| Formula | Space group | Functional | net spin moment [μ_B/atom] |
|---|---|---|---|
| Sr4BN3F2 | R-3m | r2SCAN+rVV10 | 0.0 |
| Cs2LiVO4 | Cmc21 | r2SCAN+rVV10 | 0.0 |
| SiOS | Cmc21 | DFT (r2SCAN) | 0.0 |
| GdFe2H6 | F-43m | hybrid DFT (HSE06) | 0.4 |